formula & space group & method & result \\
\hline
MoCrAs$_2$ & Imm2, #44 & HSE06 hybrid DFT & theoretical E$_g$ 0.00 eV \\
Fr3MnO4 & Imm2 & r2SCAN+U+rVV10 & mean atomic volume 24.1 Å3/atom \\